First-principles data

## Cr3Ge (Pm-3n, no. 223), point defect Co_Ge, site fraction 1/8
HISS results
density of states within about 0.4 eV of the Fermi energy: 0.535 states/eV per atom

## Ba2CuO3 (Immm), Y substituting for Ba, 1 in 10
r2SCAN meta-GGA results
remark: doubtful: the average over energy may be far from the value at the Fermi level itself, and can even change the other way
density of states within about 0.4 eV of the Fermi energy: 0.173 states/eV per atom

## La2Pt4Ga3Si (C222), neutral Ga vacancy (5-fold site), 30-atom cell
SCAN+rVV10 results
density of states within about 0.4 eV of the Fermi energy: 0.475 states/eV per atom

## FePt2Pd2Ni3 (P2/m)
optB86b-vdW results
density of states within about 0.4 eV of the Fermi energy: 1.281 states/eV per atom
degree of spin polarisation around E_F: -50.01 %
largest atomic spin magnetic moment: 3.038 μ_B